{"formula": "YMg₅Pd", "sg": "Cmcm", "xc": "r²SCAN", "avg. Bader charge (Y) [e]": 1.46, "avg. Bader charge (Mg) [e]": 0.48, "avg. Bader charge (Pd) [e]": -3.84}
{"formula": "KCu₃F₈", "sg": "C2/m", "xc": "r²SCAN", "avg. Bader charge (K) [e]": 0.90, "avg. Bader charge (Cu) [e]": 1.54, "avg. Bader charge (F) [e]": -0.69}
{"formula": "ScPSe₃S", "sg": "P-1", "xc": "r²SCAN+rVV10", "avg. Bader charge (Sc) [e]": 1.81, "avg. Bader charge (P) [e]": 0.75, "avg. Bader charge (Se) [e]": -0.56, "avg. Bader charge (S) [e]": -0.88}
{"formula": "CsTlNiBr₆", "sg": "P312", "xc": "r²SCAN+U+rVV10", "avg. Bader charge (Cs) [e]": 0.87, "avg. Bader charge (Tl) [e]": 1.17, "avg. Bader charge (Ni) [e]": 1.04, "avg. Bader charge (Br) [e]": -0.51}
{"formula": "Ba₂ZnSn", "sg": "P2₁/m", "xc": "r²SCAN", "avg. Bader charge (Ba) [e]": 1.16, "avg. Bader charge (Zn) [e]": -0.74, "avg. Bader charge (Sn) [e]": -1.58}
{"formula": "Li₂MgSbS₄", "sg": "Imma", "xc": "r²SCAN", "avg. Bader charge (Li) [e]": 0.90, "avg. Bader charge (Mg) [e]": 1.70, "avg. Bader charge (Sb) [e]": 1.50, "avg. Bader charge (S) [e]": -1.25}
{"formula": "K₃Ga₂As₂", "sg": "Immm", "xc": "r²SCAN+rVV10", "avg. Bader charge (K) [e]": 0.75, "avg. Bader charge (Ga) [e]": 0.07, "avg. Bader charge (As) [e]": -1.19}
{"formula": "YIr₂Sn₂", "sg": "P4/nmm", "xc": "r²SCAN", "avg. Bader charge (Y) [e]": 1.84, "avg. Bader charge (Ir) [e]": -1.42, "avg. Bader charge (Sn) [e]": 0.50}
{"formula": "CuTiS2", "sg": "R3m", "xc": "r²SCAN", "avg. Bader charge (Cu) [e]": 0.55, "avg. Bader charge (Ti) [e]": 1.62, "avg. Bader charge (S) [e]": -1.09}
{"formula": "USn₂S₅", "sg": "C2/c", "xc": "r²SCAN+rVV10", "avg. Bader charge (U) [e]": 2.16, "avg. Bader charge (Sn) [e]": 1.19, "avg. Bader charge (S) [e]": -0.91}
{"formula": "bismuth(III) carbonate", "sg": "I2₁3", "xc": "r²SCAN", "avg. Bader charge (Bi) [e]": 2.16, "avg. Bader charge (C) [e]": 2.37, "avg. Bader charge (O) [e]": -1.27}
{"formula": "ScTa₃C₄", "sg": "Cmmm", "xc": "r²SCAN", "avg. Bader charge (Sc) [e]": 1.71, "avg. Bader charge (Ta) [e]": 2.05, "avg. Bader charge (C) [e]": -1.96}
{"formula": "Mn₂InGaO₆", "sg": "R3", "xc": "r²SCAN+U", "avg. Bader charge (Mn) [e]": 1.79, "avg. Bader charge (In) [e]": 1.95, "avg. Bader charge (Ga) [e]": 2.00, "avg. Bader charge (O) [e]": -1.25}
{"formula": "TiPO4", "sg": "C2/c", "xc": "r²SCAN+U", "avg. Bader charge (Ti) [e]": 2.15, "avg. Bader charge (P) [e]": 3.91, "avg. Bader charge (O) [e]": -1.51}
{"formula": "CmPSe4", "sg": "P-1", "xc": "r²SCAN+rVV10", "⟨q_Bader⟩(Cm) [e]": 1.78, "avg. Bader charge (P) [e]": 0.51, "avg. Bader charge (Se) [e]": -0.57}
{"formula": "Ba₃MoO₆", "sg": "R-3", "xc": "r²SCAN", "avg. Bader charge (Ba) [e]": 1.58, "avg. Bader charge (Mo) [e]": 2.86, "avg. Bader charge (O) [e]": -1.26}
{"formula": "TlCeP₂S₇", "sg": "P2₁/c", "xc": "r²SCAN+rVV10", "avg. Bader charge (Tl) [e]": 0.70, "avg. Bader charge (Ce) [e]": 1.92, "avg. Bader charge (P) [e]": 1.63, "avg. Bader charge (S) [e]": -0.84}
{"formula": "BaCu(SO₄)₂", "sg": "P-1", "xc": "r²SCAN+U", "avg. Bader charge (Ba) [e]": 1.72, "avg. Bader charge (Cu) [e]": 1.41, "avg. Bader charge (S) [e]": 4.06, "avg. Bader charge (O) [e]": -1.41}
{"formula": "ZrRuPt2", "sg": "P4/mmm", "xc": "r²SCAN", "avg. Bader charge (Zr) [e]": 1.82, "avg. Bader charge (Ru) [e]": -0.23, "avg. Bader charge (Pt) [e]": -0.80}
{"formula": "ZrRhPtIn", "sg": "F-43m", "xc": "r²SCAN", "avg. Bader charge (Zr) [e]": 1.79, "avg. Bader charge (Rh) [e]": -0.95, "avg. Bader charge (Pt) [e]": -1.39, "avg. Bader charge (In) [e]": 0.56}
{"formula": "Ti₂Ni₂GeSb", "sg": "I-42d", "xc": "r²SCAN", "avg. Bader charge (Ti) [e]": 1.41, "avg. Bader charge (Ni) [e]": -0.89, "avg. Bader charge (Ge) [e]": -0.52, "avg. Bader charge (Sb) [e]": -0.51}
{"formula": "SrLaPdPt", "sg": "Amm2", "xc": "r²SCAN", "avg. Bader charge (Sr) [e]": 1.31, "avg. Bader charge (La) [e]": 1.48, "avg. Bader charge (Pd) [e]": -1.22, "avg. Bader charge (Pt) [e]": -1.57}
{"formula": "RuOCl₂", "sg": "Immm", "xc": "r²SCAN+rVV10", "avg. Bader charge (Ru) [e]": 1.61, "avg. Bader charge (O) [e]": -0.84, "avg. Bader charge (Cl) [e]": -0.38}
{"formula": "Sr₂Mg₂In₃", "sg": "Cmcm", "xc": "r²SCAN", "avg. Bader charge (Sr) [e]": 1.34, "avg. Bader charge (Mg) [e]": 1.26, "avg. Bader charge (In) [e]": -1.73}
{"formula": "Hf2Ni6Ge", "sg": "P-3m1", "xc": "r²SCAN", "avg. Bader charge (Hf) [e]": 1.71, "avg. Bader charge (Ni) [e]": -0.54, "avg. Bader charge (Ge) [e]": -0.21}
{"formula": "SnReF₆", "sg": "Fm-3m", "xc": "r²SCAN", "avg. Bader charge (Sn) [e]": 1.78, "avg. Bader charge (Re) [e]": 2.56, "avg. Bader charge (F) [e]": -0.72}
{"formula": "C₁₀H₈ClN₃O₂Zn", "sg": "P-1", "xc": "r²SCAN+rVV10", "avg. Bader charge (Zn) [e]": 1.30, "avg. Bader charge (C) [e]": 0.39, "avg. Bader charge (O) [e]": -1.26, "avg. Bader charge (N) [e]": -0.99, "avg. Bader charge (H) [e]": 0.12, "avg. Bader charge (Cl) [e]": -0.69}
{"formula": "Ti₂Pt₃Zn₂", "sg": "R-3m", "xc": "r²SCAN", "avg. Bader charge (Ti) [e]": 1.61, "avg. Bader charge (Pt) [e]": -1.32, "avg. Bader charge (Zn) [e]": 0.37}
{"formula": "AgNpO4", "sg": "P21/c", "xc": "r²SCAN", "avg. Bader charge (Ag) [e]": 0.85, "avg. Bader charge (Np) [e]": 2.94, "avg. Bader charge (O) [e]": -0.95}
{"formula": "RbNaSiF₆", "sg": "P312", "xc": "r²SCAN", "avg. Bader charge (Rb) [e]": 0.94, "avg. Bader charge (Na) [e]": 0.91, "avg. Bader charge (Si) [e]": 3.41, "avg. Bader charge (F) [e]": -0.88}
{"formula": "RbCdRhCl₆", "sg": "P312", "xc": "r²SCAN+rVV10", "avg. Bader charge (Rb) [e]": 0.89, "avg. Bader charge (Cd) [e]": 1.21, "avg. Bader charge (Rh) [e]": 1.04, "avg. Bader charge (Cl) [e]": -0.52}
{"formula": "Ti₆NbBi", "sg": "Amm2", "xc": "r²SCAN", "avg. Bader charge (Ti) [e]": 0.44, "avg. Bader charge (Nb) [e]": -1.15, "avg. Bader charge (Bi) [e]": -1.51}